Relaxed structures from a DFT study of these cases:
- the reaction Al* + F* + HCOOH(g) → Al(HCOO)* + HF(g) at a top Al atom (originally bonded to 3 F and 3 O) on fluorinated α-Al2O3(0001), with 10.2 F per nm²
- the reaction Al(HCOO)* + 2 F* → Al vacancy + AlF2(HCOO)(g) at a top Al atom (originally bonded to 3 F and 3 O) on fluorinated α-Al2O3(0001), with 10.2 F per nm²
- the reaction Al* + 3 F* → Al vacancy + AlF3(g) at a top Al atom (originally bonded to 3 F and 3 O) on fluorinated α-Al2O3(0001), with 10.2 F per nm²
- the reaction Al* + 3 F* + HCOOH(g) → Al vacancy + AlF2(HCOO)(g) + HF(g) at a top Al atom (originally bonded to 3 F and 3 O) on fluorinated α-Al2O3(0001), with 10.2 F per nm²
- a top Al atom (originally bonded to 3 F and 3 O) carrying 1 HCOO (the surface has 1 F fewer) on fluorinated α-Al2O3(0001), with 10.2 F per nm²

They can include metastable forms and reference structures, such as a clean host or a free molecule. Learned potentials proposed many of the starting structures, and made any amorphous part.

A slab (Al56CF27HO72), relaxed in r2SCAN+rVV10 with the first 42 atoms held:
157
Lattice="12.5758 0 0 -6.2879 10.891 0 0 0 30" pbc="T T F"
F 8.126 1.446 6.001
F 3.639 3.002 6.001
F -0.848 4.56 6
F 7.23 6.113 6.001
F 2.74 7.672 6
F -1.755 9.225 6
F 6.331 10.783 6
Al 0.031 0.167 7.603
Al 8.114 1.724 7.604
Al 3.624 3.28 7.603
Al -0.867 4.836 7.604
Al 7.217 6.391 7.604
Al 2.726 7.947 7.604
Al -1.766 9.503 7.603
F 8.436 0.029 8.319
F 3.944 1.584 8.319
F -0.547 3.14 8.318
F 7.538 4.697 8.318
F 3.046 6.253 8.318
F -1.445 7.808 8.318
F 6.639 9.364 8.318
O 11.106 0.622 8.385
O 1.325 1.072 8.357
O 6.614 2.178 8.385
O 9.409 2.628 8.357
O 2.123 3.734 8.385
O 4.918 4.184 8.357
O -2.368 5.29 8.385
O 0.427 5.74 8.357
O 5.716 6.846 8.385
O -4.065 7.295 8.357
O 1.225 8.402 8.385
O 4.02 8.852 8.357
O -3.267 9.957 8.384
O -0.472 10.407 8.357
Al 5.508 1.033 9.221
Al 1.017 2.589 9.221
Al 9.102 4.145 9.221
Al 4.61 5.701 9.221
Al 0.118 7.257 9.221
Al -4.372 8.813 9.221
Al 3.712 10.369 9.221
Al 2.67 0.476 9.543
Al 10.752 2.03 9.533
Al 6.247 3.583 9.545
Al 1.768 5.134 9.549
Al -2.728 6.693 9.538
Al 5.358 8.246 9.54
Al 0.868 9.806 9.538
O 4.299 0.103 10.474
O 6.814 0.518 10.486
O 9.616 0.903 10.467
O -0.201 1.667 10.464
O 2.324 2.082 10.494
O 5.121 2.451 10.477
O 7.871 3.234 10.45
O 10.412 3.645 10.479
O 0.628 4.011 10.475
O 3.384 4.78 10.467
O 5.913 5.198 10.476
O 8.711 5.575 10.473
O -1.108 6.337 10.467
O 1.421 6.754 10.488
O 4.22 7.126 10.469
O 6.99 7.89 10.468
O -3.063 8.303 10.488
O -0.265 8.684 10.476
O 2.498 9.439 10.465
O 5.021 9.861 10.488
O -4.75 10.239 10.47
Al 0.03 0.014 11.286
Al 8.081 1.575 11.277
Al 3.609 3.125 11.335
Al -0.887 4.683 11.297
Al 7.181 6.23 11.303
Al 2.714 7.777 11.3
Al -1.778 9.345 11.288
Al 0.906 2.601 11.834
Al 8.933 4.186 11.806
Al 4.463 5.692 11.829
Al 0 7.242 11.817
Al -4.485 8.797 11.817
Al 3.591 10.353 11.793
Al 5.38 1.044 11.851
O 8.38 0.14 12.626
O 11.2 0.503 12.613
O 9.161 2.529 12.565
O 4.695 4.058 12.625
O 0.197 5.595 12.625
O 5.768 6.741 12.618
O 1.284 8.3 12.635
O 6.584 9.474 12.632
O -3.188 9.844 12.62
O 1.079 0.959 12.671
O 3.866 1.668 12.66
O 6.689 2.045 12.651
O -0.632 3.213 12.662
O 2.189 3.602 12.66
O 7.434 4.817 12.653
O -2.324 5.141 12.671
O 2.955 6.36 12.668
O 8.312 7.143 12.653
O -1.502 7.913 12.655
O 3.802 8.712 12.652
O -0.671 10.278 12.71
Al 10.708 2.093 13.375
Al 0.974 9.9 13.523
Al 2.7 0.546 13.554
Al 6.268 3.67 13.644
Al -2.648 6.782 13.591
Al 5.453 8.33 13.552
Al 1.807 5.193 13.657
Al 8.043 1.624 13.892
Al -0.948 4.641 13.907
Al 7.092 6.231 13.898
Al 2.6 7.776 13.898
Al -1.871 9.313 13.88
Al 6.221 10.859 13.9
Al 3.524 3.098 13.963
F 7.015 0.402 14.705
O 9.666 1.111 14.666
F 5.097 2.734 14.723
O 7.69 3.153 14.729
F 0.572 4.269 14.747
O 6.797 7.772 14.73
O -3.002 8.218 14.73
O 5.084 9.714 14.701
F -2.235 10.792 14.729
O 2.487 1.917 14.785
O 10.512 3.424 14.778
O 3.184 4.651 14.781
O 5.98 5.146 14.762
O -1.328 6.173 14.755
O 1.476 6.689 14.751
F 4.15 7.247 14.819
O 2.287 9.322 14.789
F 8.636 5.64 14.866
F -0.337 8.813 14.85
O -4.819 10.511 14.89
O -0.388 1.414 15.093
Al 3.598 10.339 15.299
Al 4.469 5.551 15.521
Al -0.041 7.087 15.5
Al -4.524 8.776 15.457
Al 8.968 3.957 15.612
Al 1.28 1.248 15.803
Al 10.718 1.96 16.079
F 9.084 2.476 16.696
F 10.394 0.254 16.809
O -2.722 4.782 17.018
F 4.456 5.824 17.136
F -0.096 7.19 17.137
F -4.517 8.837 17.1
O -1.174 3.153 17.314
F 1.229 1.336 17.432
C -1.703 4.276 17.576
H -1.22 4.88 18.348

A slab (Al56CF27HO72), relaxed in r2SCAN+rVV10 with the first 42 atoms held:
157
Lattice="12.5758 0 0 -6.2879 10.891 0 0 0 30" pbc="T T F"
F 8.126 1.446 6.001
F 3.639 3.002 6.001
F -0.848 4.56 6
F 7.23 6.113 6.001
F 2.74 7.672 6
F -1.755 9.225 6
F 6.331 10.783 6
Al 0.031 0.167 7.603
Al 8.114 1.724 7.604
Al 3.624 3.28 7.603
Al -0.867 4.836 7.604
Al 7.217 6.391 7.604
Al 2.726 7.947 7.604
Al -1.766 9.503 7.603
F 8.436 0.029 8.319
F 3.944 1.584 8.319
F -0.547 3.14 8.318
F 7.538 4.697 8.318
F 3.046 6.253 8.318
F -1.445 7.808 8.318
F 6.639 9.364 8.318
O 11.106 0.622 8.385
O 1.325 1.072 8.357
O 6.614 2.178 8.385
O 9.409 2.628 8.357
O 2.123 3.734 8.385
O 4.918 4.184 8.357
O -2.368 5.29 8.385
O 0.427 5.74 8.357
O 5.716 6.846 8.385
O -4.065 7.295 8.357
O 1.225 8.402 8.385
O 4.02 8.852 8.357
O -3.267 9.957 8.384
O -0.472 10.407 8.357
Al 5.508 1.033 9.221
Al 1.017 2.589 9.221
Al 9.102 4.145 9.221
Al 4.61 5.701 9.221
Al 0.118 7.257 9.221
Al -4.372 8.813 9.221
Al 3.712 10.369 9.221
Al 2.668 0.475 9.546
Al 10.749 2.026 9.538
Al 1.772 5.136 9.539
Al -2.731 6.695 9.537
Al 5.361 8.248 9.539
Al 0.867 9.809 9.538
Al 6.247 3.579 9.554
O 4.297 0.113 10.472
O 6.818 0.518 10.495
O 9.61 0.907 10.476
O -0.206 1.67 10.458
O 2.325 2.084 10.489
O 5.121 2.451 10.49
O 7.879 3.225 10.478
O 10.405 3.645 10.489
O 0.632 4.013 10.463
O 3.39 4.779 10.463
O 5.922 5.193 10.483
O 8.712 5.569 10.479
O -1.111 6.336 10.46
O 1.423 6.752 10.476
O 4.224 7.124 10.463
O 6.991 7.886 10.466
O -3.065 8.301 10.487
O -0.272 8.687 10.467
O 2.496 9.446 10.465
O 5.017 9.864 10.48
O -4.753 10.238 10.464
Al 0.027 0.015 11.289
Al 8.081 1.567 11.306
Al 3.601 3.124 11.339
Al -0.875 4.68 11.272
Al 7.189 6.233 11.302
Al 2.714 7.778 11.284
Al -1.789 9.356 11.286
Al 0.909 2.598 11.825
Al 8.951 4.168 11.818
Al 4.468 5.687 11.821
Al -0.005 7.255 11.796
Al -4.489 8.81 11.822
Al 3.596 10.35 11.795
Al 5.359 1.053 11.87
O 11.176 0.49 12.617
O 1.067 0.964 12.643
O 9.198 2.516 12.648
O -0.627 3.236 12.64
O 2.192 3.616 12.638
O 4.701 4.055 12.625
O 0.196 5.612 12.6
O 5.767 6.732 12.614
O -1.496 7.929 12.642
O 1.28 8.296 12.598
O 3.8 8.702 12.637
O 6.557 9.464 12.602
O -3.185 9.85 12.607
O 8.402 0.145 12.668
O 3.841 1.667 12.694
O 6.7 2.038 12.672
O 7.464 4.799 12.705
O -2.334 5.163 12.685
O 2.957 6.358 12.65
O 8.308 7.139 12.66
O -0.675 10.288 12.703
Al 10.797 2.065 13.43
Al 0.954 9.883 13.512
Al 2.632 0.542 13.642
Al 1.824 5.204 13.629
Al -2.63 6.827 13.567
Al 5.438 8.341 13.552
Al 6.254 3.651 13.651
Al 8.066 1.579 13.933
Al -0.916 4.699 13.856
Al 7.065 6.248 13.893
Al 2.59 7.771 13.869
Al -1.89 9.348 13.877
Al 6.245 10.835 13.905
Al 3.509 3.096 13.961
F 6.994 0.383 14.711
F 5.078 2.735 14.735
F 0.596 4.279 14.686
O 1.466 6.687 14.724
O 6.778 7.781 14.719
O -3.002 8.226 14.717
O 2.243 9.302 14.724
O 5.05 9.738 14.697
F -2.243 10.823 14.737
O 2.402 1.991 14.809
O 7.66 3.084 14.797
O -2.017 3.5 14.764
O 3.189 4.662 14.768
O 5.989 5.135 14.771
O -1.327 6.189 14.762
F 4.141 7.247 14.809
F -0.344 8.83 14.816
O -4.81 10.467 14.783
O 9.635 1.161 14.943
O -0.451 1.451 14.893
F 8.635 5.659 15
Al 3.533 10.285 15.323
Al 8.957 3.992 15.401
Al -4.536 8.815 15.439
Al 4.471 5.557 15.517
Al -0.032 7.118 15.497
Al 1.08 1.731 15.889
Al 10.923 2.227 16.111
F -0.113 2.938 16.712
F 9.537 3.336 16.906
F 4.448 5.805 17.136
F -0.054 7.328 17.118
F -4.538 8.691 17.081
O 3.568 10.118 17.114
F 1.341 0.905 17.288
O 10.825 1.174 17.588
C 10.381 0.046 17.911
H 4.165 10.647 18.961

A slab (Al56CF27HO72), relaxed in r2SCAN+rVV10 with the first 42 atoms held:
157
Lattice="12.5758 0 0 -6.2879 10.891 0 0 0 30" pbc="T T F"
F 8.126 1.446 6.001
F 3.639 3.002 6.001
F -0.848 4.56 6
F 7.23 6.113 6.001
F 2.74 7.672 6
F -1.755 9.225 6
F 6.331 10.783 6
Al 0.031 0.167 7.603
Al 8.114 1.724 7.604
Al 3.624 3.28 7.603
Al -0.867 4.836 7.604
Al 7.217 6.391 7.604
Al 2.726 7.947 7.604
Al -1.766 9.503 7.603
F 8.436 0.029 8.319
F 3.944 1.584 8.319
F -0.547 3.14 8.318
F 7.538 4.697 8.318
F 3.046 6.253 8.318
F -1.445 7.808 8.318
F 6.639 9.364 8.318
O 11.106 0.622 8.385
O 1.325 1.072 8.357
O 6.614 2.178 8.385
O 9.409 2.628 8.357
O 2.123 3.734 8.385
O 4.918 4.184 8.357
O -2.368 5.29 8.385
O 0.427 5.74 8.357
O 5.716 6.846 8.385
O -4.065 7.295 8.357
O 1.225 8.402 8.385
O 4.02 8.852 8.357
O -3.267 9.957 8.384
O -0.472 10.407 8.357
Al 5.508 1.033 9.221
Al 1.017 2.589 9.221
Al 9.102 4.145 9.221
Al 4.61 5.701 9.221
Al 0.118 7.257 9.221
Al -4.372 8.813 9.221
Al 3.712 10.369 9.221
Al 2.673 0.477 9.539
Al 10.749 2.033 9.536
Al 6.251 3.584 9.545
Al -2.726 6.692 9.54
Al 5.358 8.245 9.537
Al 0.867 9.805 9.539
Al 1.763 5.133 9.553
O 4.301 0.104 10.471
O 6.816 0.519 10.489
O 9.615 0.903 10.469
O -0.203 1.671 10.465
O 2.324 2.083 10.491
O 5.125 2.452 10.474
O 7.878 3.229 10.454
O 10.415 3.644 10.486
O 0.622 4.01 10.487
O 3.383 4.779 10.466
O 5.913 5.199 10.472
O 8.715 5.573 10.472
O -1.107 6.336 10.472
O 1.419 6.751 10.489
O 4.219 7.125 10.467
O 6.987 7.892 10.459
O -3.062 8.307 10.482
O -0.265 8.683 10.476
O 2.497 9.439 10.465
O 5.019 9.862 10.484
O -4.75 10.242 10.465
Al 0.028 0.016 11.268
Al 8.086 1.577 11.285
Al 3.611 3.125 11.324
Al -0.895 4.688 11.324
Al 7.185 6.23 11.298
Al 2.711 7.774 11.298
Al -1.778 9.344 11.286
Al 5.391 1.045 11.844
Al 0.898 2.609 11.838
Al 8.942 4.185 11.815
Al 4.465 5.691 11.827
Al -0.008 7.237 11.826
Al -4.485 8.795 11.806
Al 3.587 10.351 11.791
O 8.385 0.14 12.636
O 11.191 0.503 12.608
O 3.876 1.673 12.645
O 9.177 2.533 12.594
O 4.698 4.057 12.623
O 7.43 4.809 12.637
O 0.2 5.594 12.642
O 5.768 6.74 12.614
O 8.306 7.157 12.628
O 1.281 8.297 12.632
O 3.8 8.709 12.647
O 6.579 9.469 12.62
O -3.191 9.846 12.612
O 1.082 0.958 12.661
O 6.699 2.046 12.651
O -0.634 3.211 12.705
O 2.19 3.602 12.661
O -2.305 5.132 12.676
O 2.955 6.357 12.666
O -1.514 7.909 12.663
O -0.673 10.279 12.703
Al 10.721 2.087 13.415
Al 2.717 0.55 13.517
Al 5.448 8.318 13.547
Al 0.966 9.896 13.524
Al 6.285 3.672 13.649
Al -2.67 6.77 13.621
Al 1.805 5.194 13.661
Al 8.046 1.625 13.899
Al 3.545 3.115 13.941
Al 7.108 6.237 13.887
Al 2.598 7.771 13.893
Al -1.874 9.31 13.876
Al 6.209 10.836 13.857
Al -0.961 4.647 13.961
F 7.014 0.398 14.704
O 9.659 1.123 14.7
F 5.102 2.735 14.718
F 8.694 5.693 14.679
O 6.799 7.779 14.728
O -3.011 8.238 14.742
O 5.08 9.712 14.687
F -2.242 10.799 14.714
O 2.51 1.925 14.765
O 7.691 3.129 14.757
F 0.582 4.261 14.772
O 3.194 4.652 14.781
O 5.996 5.15 14.754
O -1.317 6.196 14.783
O 1.482 6.686 14.756
F 4.158 7.247 14.81
F -0.331 8.831 14.831
O 2.281 9.314 14.783
O 10.522 3.474 14.933
O -4.835 10.527 14.88
O -0.41 1.416 15.02
Al 3.59 10.325 15.287
Al 4.487 5.55 15.517
Al -0.026 7.11 15.516
Al -4.533 8.783 15.462
Al 1.252 1.266 15.684
Al 8.864 3.982 15.735
Al 10.72 1.94 16.093
F 10.385 0.192 16.802
F 9.257 2.566 16.845
F 8.666 5.009 17.015
F 4.428 5.822 17.132
F -0.019 7.329 17.138
F -4.569 9.019 17.096
O 1.205 1.641 17.412
O -0.866 2.476 17.558
C 0.266 2.241 18.024
H 0.484 2.574 19.041

A slab (Al56CF27HO72), relaxed in r2SCAN+rVV10 with the first 42 atoms held:
157
Lattice="12.5758 0 0 -6.2879 10.891 0 0 0 30" pbc="T T F"
F 8.126 1.446 6.001
F 3.639 3.002 6.001
F -0.848 4.56 6
F 7.23 6.113 6.001
F 2.74 7.672 6
F -1.755 9.225 6
F 6.331 10.783 6
Al 0.031 0.167 7.603
Al 8.114 1.724 7.604
Al 3.624 3.28 7.603
Al -0.867 4.836 7.604
Al 7.217 6.391 7.604
Al 2.726 7.947 7.604
Al -1.766 9.503 7.603
F 8.436 0.029 8.319
F 3.944 1.584 8.319
F -0.547 3.14 8.318
F 7.538 4.697 8.318
F 3.046 6.253 8.318
F -1.445 7.808 8.318
F 6.639 9.364 8.318
O 11.106 0.622 8.385
O 1.325 1.072 8.357
O 6.614 2.178 8.385
O 9.409 2.628 8.357
O 2.123 3.734 8.385
O 4.918 4.184 8.357
O -2.368 5.29 8.385
O 0.427 5.74 8.357
O 5.716 6.846 8.385
O -4.065 7.295 8.357
O 1.225 8.402 8.385
O 4.02 8.852 8.357
O -3.267 9.957 8.384
O -0.472 10.407 8.357
Al 5.508 1.033 9.221
Al 1.017 2.589 9.221
Al 9.102 4.145 9.221
Al 4.61 5.701 9.221
Al 0.118 7.257 9.221
Al -4.372 8.813 9.221
Al 3.712 10.369 9.221
Al 2.669 0.472 9.545
Al 10.749 2.028 9.538
Al 6.252 3.583 9.544
Al 1.764 5.134 9.547
Al -2.728 6.695 9.54
Al 5.364 8.251 9.536
Al 0.865 9.806 9.541
O 4.302 0.108 10.469
O 6.816 0.517 10.486
O 9.614 0.905 10.472
O -0.206 1.672 10.473
O 2.32 2.086 10.487
O 5.123 2.453 10.474
O 7.876 3.227 10.456
O 10.414 3.64 10.49
O 0.617 4.012 10.486
O 3.384 4.779 10.462
O 5.915 5.202 10.474
O 8.717 5.569 10.471
O -1.102 6.329 10.479
O 1.419 6.746 10.496
O 4.222 7.128 10.461
O 6.991 7.894 10.453
O -3.056 8.303 10.476
O -0.266 8.679 10.477
O 2.496 9.441 10.466
O 5.015 9.866 10.484
O -4.751 10.246 10.469
Al 0.025 0.01 11.308
Al 8.08 1.57 11.287
Al 3.61 3.117 11.307
Al -0.899 4.683 11.313
Al 7.194 6.243 11.299
Al 2.718 7.785 11.289
Al -1.784 9.345 11.291
Al 0.891 2.597 11.818
Al 8.931 4.178 11.815
Al 4.493 5.696 11.806
Al -0.008 7.237 11.826
Al -4.481 8.812 11.817
Al 3.599 10.358 11.798
Al 5.368 1.038 11.857
O 8.385 0.137 12.637
O 11.196 0.496 12.628
O 6.69 2.043 12.647
O 9.178 2.531 12.603
O 2.17 3.617 12.644
O 4.693 4.056 12.61
O 7.425 4.813 12.636
O 2.982 6.371 12.64
O 5.77 6.749 12.608
O 8.308 7.16 12.624
O 1.289 8.287 12.633
O 6.57 9.48 12.596
O -3.165 9.841 12.598
O 1.073 0.987 12.675
O 3.852 1.665 12.662
O -0.639 3.214 12.732
O -2.314 5.137 12.671
O 0.206 5.567 12.669
O -1.5 7.896 12.667
O 3.803 8.714 12.658
O -0.664 10.273 12.699
Al 10.72 2.055 13.431
Al 1.865 5.234 13.548
Al 5.473 8.35 13.542
Al 0.966 9.893 13.52
Al 2.662 0.514 13.64
Al 6.284 3.676 13.641
Al -2.676 6.786 13.625
Al 8.031 1.626 13.899
Al 3.573 3.101 13.896
Al -1.032 4.641 13.941
Al 7.095 6.247 13.89
Al 2.609 7.774 13.894
Al -1.879 9.319 13.877
Al 6.29 10.86 13.946
F 7.011 0.392 14.704
O 9.635 1.115 14.709
F 5.101 2.742 14.716
O 7.671 3.136 14.746
O 3.162 4.637 14.743
O 5.973 5.151 14.746
F 8.684 5.692 14.68
O 1.479 6.641 14.718
O 6.793 7.779 14.719
O -2.984 8.221 14.743
O 5.094 9.736 14.702
O -4.763 10.435 14.747
F -2.204 10.816 14.72
O 2.478 1.985 14.758
O -1.301 6.169 14.79
F 4.136 7.235 14.831
F -0.317 8.821 14.827
O 2.275 9.3 14.789
F 0.54 4.077 14.899
O -0.455 1.525 14.999
O 10.477 3.496 14.965
Al 3.587 10.311 15.284
Al -4.522 8.811 15.443
Al 1.011 2.423 15.454
Al 4.458 5.532 15.509
Al -0.015 7.114 15.493
Al 8.818 4.005 15.739
Al 10.612 1.924 16.125
F 10.336 0.186 16.806
F 9.141 2.558 16.835
F 8.645 5.021 17.028
F 4.34 5.728 17.13
F 0.039 7.293 17.119
F -4.552 8.89 17.09
O 1.125 2.686 17.206
O -1.043 2.438 17.636
C 0.131 2.667 17.991
H 0.328 2.872 19.045
